DFT results

Within PBEsol ΔSCF on HSE06 geometries, an In atom (bonded to 6 O at 2.15 to 2.41 Å; bonded to the added O; 0.6 Å into the amorphous InGaZn4O7 from the interface) at interstitial O (charge 0; 2.5 Å into the amorphous InGaZn4O7 from the interface) in a stack of amorphous Al2O3 on amorphous InGaZn4O7 (remark: atoms' shifts narrowly missed their lab check; one small model of the interface; includes a wider rearrangement of the stack; atoms move off their sites) is found to have a core-level In 3d binding-energy shift (relative to the same atom without the defect) of -0.08 eV, an initial-state part of the In 3d shift (relative to the same atom without the defect) of -0.10 eV and a final-state (screening) part of the In 3d shift (relative to the same atom without the defect) of 0.02 eV. An In atom (with a share of the trapped electrons; neighbours O at 2.10, 2.17, 2.24, 2.37 and 2.49 Å; nearest metal In at 3.07 Å; 1.82 Å from the defect) at an O vacancy with one H 2.2 Å away (charge -1; as H on metal; the missing O was bonded to 2 In and 1 Zn; the metals nearest to the vacant site are In at 1.6 Å, In at 1.8 Å, Zn at 2.3 Å, In at 3.2 Å and In at 3.3 Å) in amorphous In-Zn oxide (In:Zn = 1:1) was studied in HSE06 ΔSCF on r2SCAN geometries (remark: not checked against measurements; a learned potential made the glass; the structure isn't a minimum in HSE06; it may ionize in a larger cell; metals trap two of the electrons, and in HSE06 such forms are almost never as stable as charge +1; without the cell's charged background, about 0.2 eV higher per unit of positive charge), where its core-level In 3d binding-energy shift (relative to its element's mean in the defect-free film) equals -0.03 eV. An In atom (with a share of the trapped electrons; neighbours O at 2.05, 2.22, 2.23, 2.39 and 2.42 Å; nearest metal In at 2.95 Å; 4.48 Å from the defect) at interstitial H (charge -1; as a hydroxyl; nearest metals Ga at 2.3 Å, In at 2.7 Å, In at 2.8 Å, In at 2.9 Å and In at 3.1 Å) in amorphous In-Ga mixed oxide with a molar In-to-Ga ratio of 3:1 was studied in LAK ΔSCF on r2SCAN geometries (remark: not checked against measurements; a learned potential made the glass; metals trap two of the electrons, and in HSE06 such forms are almost never as stable as charge +1; includes a lasting rearrangement of the glass; without the cell's charged background, about 0.2 eV higher per unit of positive charge), where its core-level In 3d binding-energy shift (relative to its element's mean in the defect-free film) equals -0.14 eV. Within r2SCAN ΔSCF, an In atom (neighbours O at 2.07, 2.09, 2.14 and 2.27 Å; H at 1.98 Å; nearest metal Zn at 3.17 Å; 1.98 Å from the defect) at an O vacancy with one H 2.6 Å away (charge -1; as H on metal; the missing O was bonded to 2 In and 1 Zn; the metals nearest to the vacant site are In at 1.5 Å, In at 1.9 Å, Zn at 3.3 Å, Zn at 3.4 Å and Zn at 3.5 Å) in low-density a-InGaZnO4 (ρ = 5.53 g/cm³) (remark: not checked against measurements; a learned potential made the glass; the structure isn't a minimum in HSE06; metals trap two of the electrons, and in HSE06 such forms are almost never as stable as charge +1; without the cell's charged background, about 0.2 eV higher per unit of positive charge) is found to have a core-level In 3d binding-energy shift (relative to its element's mean in the defect-free film) of 0.05 eV. Within r2SCAN ΔSCF, an In atom (neighbours O at 2.05, 2.07, 2.09, 2.18 and 2.24 Å; nearest metal Zn at 2.90 Å; 2.28 Å from the defect) at an O vacancy (charge +2; the missing O was bonded to 4 In; nearest metals In at 2.1 Å, In at 2.3 Å, In at 2.5 Å, In at 2.6 Å and In at 3.3 Å) in amorphous In-Zn oxide (In:Zn = 2:1) (remark: not checked against measurements; a learned potential made the glass; without the cell's charged background, about 0.2 eV higher per unit of positive charge) is found to have a core-level In 3d binding-energy shift (relative to its element's mean in the defect-free film) of -0.07 eV. An In atom (neighbours O at 2.07, 2.09, 2.14 and 2.24 Å; H at 1.80 Å; nearest metal Zn at 2.92 Å; 1.8 Å from the defect) at interstitial H (charge -1; as H on metal; nearest metals In at 1.8 Å, In at 1.9 Å, Zn at 2.8 Å, Ga at 2.9 Å and Zn at 3.2 Å) in non-crystalline In–Ga–Zn oxide with [In]:[Ga]:[Zn] = 5:1:3 was studied in r2SCAN ΔSCF (remark: not checked against measurements; a learned potential made the glass; usually not the lowest form at this charge; without the cell's charged background, about 0.2 eV higher per unit of positive charge), where its core-level In 3d binding-energy shift (relative to its element's mean in the defect-free film) equals -0.10 eV. Within r2SCAN ΔSCF, an In atom (neighbours O at 2.04, 2.09, 2.17, 2.21 and 2.27 Å; nearest metal Ga at 3.09 Å) in non-crystalline In–Ga–Zn oxide with [In]:[Ga]:[Zn] = 2:3:1 (sample 6, generated by quenching, no defect introduced) (remark: not checked against measurements; a learned potential made the glass) is found to have a core-level In 3d binding-energy shift (relative to its element's mean in the defect-free film) of 0.00 eV. Within LAK ΔSCF on r2SCAN geometries, an In atom (neighbours O at 2.10, 2.19, 2.20, 2.26 and 2.30 Å; H at 1.80 Å; nearest metal Ga at 3.03 Å; 1.8 Å from the defect) at an O vacancy with one H 2.3 Å away (charge -1; as H on metal; the missing O was bonded to 1 In and 3 Ga; the metals nearest to the vacant site are Ga at 1.6 Å, Ga at 1.7 Å, Ga at 2.3 Å, In at 2.7 Å and Ga at 3.3 Å) in amorphous In-Ga mixed oxide with a molar In-to-Ga ratio of 1:2 (remark: not checked against measurements; a learned potential made the glass; metals trap two of the electrons, and in HSE06 such forms are almost never as stable as charge +1; without the cell's charged background, about 0.2 eV higher per unit of positive charge) is found to have a core-level In 3d binding-energy shift (relative to its element's mean in the defect-free film) of -0.43 eV. An In atom (neighbours O at 2.06, 2.11, 2.12, 2.15 and 2.29 Å; nearest metal Ga at 3.03 Å) in amorphous In-Ga-Zn oxide (In:Ga:Zn = 1:3:2) (defect-free, quenched sample 6) was studied in LAK ΔSCF on r2SCAN geometries (remark: not checked against measurements; a learned potential made the glass), where its core-level In 3d binding-energy shift (relative to its element's mean in the defect-free film) equals 0.51 eV. Within HSE06 ΔSCF on r2SCAN geometries, the Ti_{In}-N_{O} complex in bixbyite In2O3 (charge 0, on the In site with 6 O at 2.13 to 2.23 Å, atom: In with 5 O at 2.14 to 2.24 Å and 1 N at 2.24 Å, 2.2 Å from the defect) (remark: such values missed their lab check, which had only other elements) is found to have a core-level In 3d binding-energy shift (relative to the same site in the perfect crystal) of -0.24 eV and a core-level In 3d binding-energy shift (relative to the mean over In's sites in the perfect crystal) of -0.22 eV. The nearest metal to an H on metal at an O vacancy holding two H (charge 0) in amorphous In-Ga-Zn oxide (In:Ga:Zn = 2:1:2) was studied in LAK ΔSCF on r2SCAN geometries (remark: not checked against measurements; a learned potential made the glass; some sites include a lasting rearrangement of the glass), where its core-level In 3d binding-energy shift (relative to its element's mean in the defect-free film, mean over 7 sites where that is In) equals -0.09 eV, its core-level In 3d binding-energy shift (relative to its element's mean in the defect-free film, lowest of 7 sites where that is In) equals -0.39 eV, its core-level In 3d binding-energy shift (relative to its element's mean in the defect-free film, highest of 7 sites where that is In) equals 0.15 eV and its scatter (1σ) of the core-level In 3d binding-energy shift (over 7 sites where that is In) equals 0.16 eV. The nearest metal to an H on metal at an O vacancy holding two H (charge +2) in non-crystalline In–Ga–Zn oxide with [In]:[Ga]:[Zn] = 2:1:3 was studied in HSE06 ΔSCF on r2SCAN geometries (remark: not checked against measurements; a learned potential made the glass; without the cell's charged background, about 0.2 eV higher per unit of positive charge; some sites include a lasting rearrangement of the glass), where its core-level In 3d binding-energy shift (relative to its element's mean in the defect-free film, mean over 4 sites where that is In) equals 0.27 eV, its core-level In 3d binding-energy shift (relative to its element's mean in the defect-free film, lowest of 4 sites where that is In) equals 0.14 eV and its core-level In 3d binding-energy shift (relative to its element's mean in the defect-free film, highest of 4 sites where that is In) equals 0.39 eV. Within PBEsol ΔSCF on HSE06 geometries, an In atom (bonded to 4 O at 2.03 to 2.11 Å and 1 F at 2.28 Å; bonded to the added F; 1.3 Å into the amorphous InGaZnO4 from the interface) at an O vacancy with added H and F (charge +2; 0.1 Å into the amorphous Al2O3 from the interface) in a stack of a-Al2O3/a-InGaZnO4 stack (remark: atoms' shifts narrowly missed their lab check; one small model of the interface; includes a wider rearrangement of the stack) is found to have a core-level In 3d binding-energy shift (relative to the mean line inside the amorphous InGaZnO4 without the defect) of 0.88 eV, an initial-state part of the In 3d shift (relative to the mean line inside the amorphous InGaZnO4 without the defect) of 0.73 eV and a final-state (screening) part of the In 3d shift (relative to the mean line inside the amorphous InGaZnO4 without the defect) of 0.15 eV. An In atom (with a share of the trapped electrons; neighbours O at 2.13, 2.19, 2.19 and 2.22 Å; nearest metal In at 3.01 Å; 1.68 Å from the defect) at an O vacancy (charge 0; the missing O was bonded to 3 In; nearest metals In at 1.7 Å, In at 1.9 Å, In at 2.0 Å, In at 3.6 Å and Zn at 3.7 Å) in non-crystalline In–Ga–Zn oxide with [In]:[Ga]:[Zn] = 3:1:1 was studied in r2SCAN ΔSCF (remark: not checked against measurements; a learned potential made the glass), where its core-level In 3d binding-energy shift (relative to its element's mean in the defect-free film) equals -0.08 eV. Within r2SCAN ΔSCF, an In atom (neighbours O at 2.09, 2.10, 2.16, 2.16 and 2.30 Å; nearest metal Ga at 3.01 Å) in non-crystalline In–Ga–Zn oxide with [In]:[Ga]:[Zn] = 10:1:1 (sample 6, generated by quenching, no defect introduced) (remark: not checked against measurements; a learned potential made the glass) is found to have a core-level In 3d binding-energy shift (relative to its element's mean in the defect-free film) of 0.17 eV. An In atom (with a share of the trapped electrons; neighbours O at 2.06, 2.09 and 2.13 Å; nearest metal Zn at 2.72 Å; 1.82 Å from the defect) at an O vacancy holding one H (charge -1; as H on metal; the missing O was bonded to 1 In and 2 Zn; nearest metals Zn at 1.6 Å, Zn at 1.8 Å, In at 1.8 Å, Zn at 2.8 Å and In at 2.9 Å) in non-crystalline In–Ga–Zn oxide with [In]:[Ga]:[Zn] = 1:1:4 was studied in r2SCAN ΔSCF (remark: not checked against measurements; a learned potential made the glass; metals trap two of the electrons, and in HSE06 such forms are almost never as stable as charge +1; without the cell's charged background, about 0.2 eV higher per unit of positive charge), where its core-level In 3d binding-energy shift (relative to its element's mean in the defect-free film) equals -0.56 eV. An In atom (neighbours O at 2.16, 2.17, 2.18, 2.19, 2.24 and 2.27 Å; nearest metal In at 3.01 Å) in amorphous In-Zn mixed oxide with a molar In-to-Zn ratio of 5:1 (sample 3, generated by quenching, no defect introduced) was studied in r2SCAN ΔSCF (remark: not checked against measurements; a learned potential made the glass), where its core-level In 3d binding-energy shift (relative to its element's mean in the defect-free film) equals -0.13 eV. Within r2SCAN ΔSCF, an In atom (with a share of the trapped electrons; neighbours O at 2.15, 2.24, 2.32 and 2.33 Å; nearest metal Zn at 2.67 Å; 1.89 Å from the defect) at an O vacancy with one H 3.7 Å away (charge -1; as H on metal; the missing O was bonded to 2 Ga and 1 Zn; the metals nearest to the vacant site are Zn at 1.4 Å, In at 1.9 Å, Zn at 2.3 Å, Ga at 3.0 Å and Zn at 3.3 Å) in amorphous In-Ga-Zn oxide (In:Ga:Zn = 1:1:2) (remark: not checked against measurements; a learned potential made the glass; metals trap two of the electrons, and in HSE06 such forms are almost never as stable as charge +1; without the cell's charged background, about 0.2 eV higher per unit of positive charge) is found to have a core-level In 3d binding-energy shift (relative to its element's mean in the defect-free film) of -0.41 eV. Within r2SCAN ΔSCF, an In atom (with a share of the trapped electrons; neighbours O at 2.18, 2.20, 2.23 and 2.27 Å; nearest metal Ga at 2.64 Å; 2.55 Å from the defect) at interstitial H (charge -1; as a hydroxyl; nearest metals In at 2.6 Å, In at 2.8 Å, In at 2.8 Å, In at 2.8 Å and Ga at 2.8 Å) in amorphous In-Ga mixed oxide with a molar In-to-Ga ratio of 2:1 (remark: not checked against measurements; a learned potential made the glass; metals trap two of the electrons, and in HSE06 such forms are almost never as stable as charge +1; includes a lasting rearrangement of the glass; without the cell's charged background, about 0.2 eV higher per unit of positive charge) is found to have a core-level In 3d binding-energy shift (relative to its element's mean in the defect-free film) of 0.11 eV. An In atom (neighbours O at 2.14, 2.16, 2.17, 2.22, 2.26 and 2.48 Å; nearest metal Zn at 3.18 Å) in non-crystalline In–Ga–Zn oxide with [In]:[Ga]:[Zn] = 4:1:1 (sample 7, generated by quenching, no defect introduced) was studied in HSE06 ΔSCF on r2SCAN geometries (remark: not checked against measurements; a learned potential made the glass), where its core-level In 3d binding-energy shift (relative to its element's mean in the defect-free film) equals 0.64 eV. Within r2SCAN ΔSCF on HSE06 geometries, an In atom (bonded to 4 O at 2.06 to 2.35 Å and 1 C at 2.17 Å; bonded to the added C; 0.8 Å into the amorphous In3GaZn2O8 from the interface) at C on O's site with added H (charge +5; 0.7 Å into the amorphous In3GaZn2O8 from the interface) in a stack of a-Al2O3/a-In3GaZn2O8 stack (remark: atoms' shifts narrowly missed their lab check; one small model of the interface; includes a wider rearrangement of the stack; an unsure alignment; atoms move off their sites) is found to have a core-level In 3d binding-energy shift (relative to the same atom without the defect) of 0.45 eV. Within r2SCAN ΔSCF, an In atom (with a share of the trapped electrons; neighbours O at 2.10, 2.14, 2.23 and 2.36 Å; nearest metal In at 2.86 Å; 3.39 Å from the defect) at interstitial H (charge -1; as a hydroxyl; nearest metals Zn at 2.6 Å, Ga at 2.7 Å, In at 2.7 Å, In at 2.7 Å and Zn at 3.1 Å) in non-crystalline In–Ga–Zn oxide with [In]:[Ga]:[Zn] = 2:1:1 (remark: not checked against measurements; a learned potential made the glass; it may ionize in a larger cell; metals trap two of the electrons, and in HSE06 such forms are almost never as stable as charge +1; without the cell's charged background, about 0.2 eV higher per unit of positive charge) is found to have a core-level In 3d binding-energy shift (relative to its element's mean in the defect-free film) of -0.74 eV. Within r2SCAN ΔSCF, the In_{Ga}-F_{O} complex in β-Ga2O3 in C2/m (charge +1, on the Ga site with 6 O at 1.94 to 2.07 Å and the O site with 3 Ga at 1.84 to 1.94 Å, atom: In with 5 O at 2.05 to 2.17 Å and 1 F at 2.23 Å, part of the defect) (remark: such values missed their lab check, which had only other elements) is found to have a core-level In 3d binding-energy shift (relative to In on Ga's site at charge 0) of 0.80 eV, an initial-state part of the In 3d shift (relative to In on Ga's site at charge 0) of 0.77 eV and a final-state (screening) part of the In 3d shift (relative to In on Ga's site at charge 0) of 0.03 eV. An In atom (neighbours O at 2.08, 2.10, 2.26, 2.30 and 2.61 Å; H at 1.83 Å; nearest metal In at 3.44 Å; 1.83 Å from the defect) at interstitial H (charge -1; as H on metal; nearest metals In at 1.8 Å, In at 1.9 Å, Zn at 3.0 Å, In at 3.2 Å and Ga at 3.2 Å) in amorphous In-Ga-Zn oxide (In:Ga:Zn = 3:2:1) was studied in LAK ΔSCF on r2SCAN geometries (remark: not checked against measurements; a learned potential made the glass; usually not the lowest form at this charge; includes a lasting rearrangement of the glass; without the cell's charged background, about 0.2 eV higher per unit of positive charge), where its core-level In 3d binding-energy shift (relative to its element's mean in the defect-free film) equals 0.09 eV. An In atom (neighbours O at 2.09, 2.10, 2.13, 2.14, 2.26 and 2.28 Å; nearest metal Ga at 2.99 Å) in amorphous In-Ga mixed oxide with a molar In-to-Ga ratio of 1:1 (sample 5, generated by quenching, no defect introduced) was studied in LAK ΔSCF on r2SCAN geometries (remark: not checked against measurements; a learned potential made the glass), where its core-level In 3d binding-energy shift (relative to its element's mean in the defect-free film) equals -0.77 eV. Within r2SCAN ΔSCF, In on Ga's site next to a vacancy of Ga in wurtzite GaN in P63mc (charge -3, atom: In with 4 N at 2.03 to 2.16 Å, part of the defect) (remark: such values missed their lab check, which had only other elements) is found to have a core-level In 3d binding-energy shift (relative to In on Ga's site at charge 0) of -1.38 eV, an initial-state part of the In 3d shift (relative to In on Ga's site at charge 0) of -1.37 eV and a final-state (screening) part of the In 3d shift (relative to In on Ga's site at charge 0) of -0.01 eV. An In atom (with a share of the trapped electrons; neighbours O at 2.14, 2.17, 2.22 and 2.37 Å; nearest metal Zn at 2.55 Å; 3.0 Å from the defect) at an O vacancy holding one H (charge -1; as H on metal; the missing O was bonded to 4 Zn; nearest metals Zn at 1.9 Å, Zn at 1.9 Å, Zn at 2.0 Å, Zn at 2.5 Å and In at 3.0 Å) in amorphous In-Zn mixed oxide with a molar In-to-Zn ratio of 1:5 was studied in r2SCAN ΔSCF (remark: not checked against measurements; a learned potential made the glass; it may ionize in a larger cell; metals trap two of the electrons, and in HSE06 such forms are almost never as stable as charge +1; without the cell's charged background, about 0.2 eV higher per unit of positive charge), where its core-level In 3d binding-energy shift (relative to its element's mean in the defect-free film) equals -0.56 eV. An In atom (with a share of the trapped electrons; neighbours O at 2.06, 2.18 and 2.23 Å; nearest metal Zn at 2.64 Å; 1.6 Å from the defect) at an O vacancy with one H 4.2 Å away (charge -1; as H on metal; the missing O was bonded to 2 In and 2 Zn; the metals nearest to the vacant site are In at 1.6 Å, Zn at 2.0 Å, Zn at 2.5 Å, In at 3.1 Å and Zn at 3.3 Å) in amorphous In-Zn oxide (In:Zn = 1:2) was studied in HSE06 ΔSCF on r2SCAN geometries (remark: not checked against measurements; a learned potential made the glass; it may ionize in a larger cell; metals trap two of the electrons, and in HSE06 such forms are almost never as stable as charge +1; without the cell's charged background, about 0.2 eV higher per unit of positive charge), where its core-level In 3d binding-energy shift (relative to its element's mean in the defect-free film) equals -0.50 eV. Within HSE06 ΔSCF, an In atom (bonded to 4 O at 2.12 to 2.16 Å and 1 S at 2.48 Å; bonded to the added S; 0.8 Å into the amorphous InGaZnO4 from the interface) at an O vacancy with added S (charge 0; 1.5 Å into the amorphous InGaZnO4 from the interface) in a stack of a-SiO2/a-InGaZnO4 stack (remark: atoms' shifts narrowly missed their lab check; one small model of the interface) is found to have a core-level In 3d binding-energy shift (relative to the same atom without the defect) of 0.07 eV. Within HSE06 ΔSCF on r2SCAN geometries, Be on In's site next to P on In's site in zinc-blende InP in F-43m (charge +1, atom: In with 4 P at 2.54 to 2.68 Å, 4.2 Å from the defect) (remark: such values missed their lab check, which had only other elements; one k-point can split like atoms by about 0.3 eV) is found to have a core-level In 3d binding-energy shift (relative to the perfect crystal) of 0.42 eV. An In atom (with a share of the trapped electrons; neighbours O at 2.14, 2.15 and 2.24 Å; nearest metal Zn at 2.52 Å; 1.83 Å from the defect) at an O vacancy with one H 2.7 Å away (charge -1; as H on metal; the missing O was bonded to 1 In, 1 Ga and 1 Zn; the metals nearest to the vacant site are Zn at 1.8 Å, In at 1.8 Å, In at 2.8 Å, In at 2.9 Å and Ga at 3.1 Å) in non-crystalline In–Ga–Zn oxide with [In]:[Ga]:[Zn] = 4:2:3 was studied in r2SCAN ΔSCF (remark: not checked against measurements; a learned potential made the glass; metals trap two of the electrons, and in HSE06 such forms are almost never as stable as charge +1; without the cell's charged background, about 0.2 eV higher per unit of positive charge), where its core-level In 3d binding-energy shift (relative to its element's mean in the defect-free film) equals -0.52 eV. Within HSE06 ΔSCF on r2SCAN geometries, an In atom (with a share of the trapped electrons; neighbours O at 2.18, 2.24 and 2.33 Å; nearest metal Zn at 3.04 Å; 1.95 Å from the defect) at an O vacancy holding one H (charge -1; as H on metal; the missing O was bonded to 3 In; nearest metals In at 1.9 Å, In at 2.2 Å, In at 2.2 Å, Zn at 3.5 Å and Zn at 3.5 Å) in amorphous In-Ga-Zn oxide (In:Ga:Zn = 3:1:2) (remark: not checked against measurements; a learned potential made the glass; it may ionize in a larger cell; metals trap two of the electrons, and in HSE06 such forms are almost never as stable as charge +1; includes a lasting rearrangement of the glass; without the cell's charged background, about 0.2 eV higher per unit of positive charge) is found to have a core-level In 3d binding-energy shift (relative to its element's mean in the defect-free film) of -0.90 eV.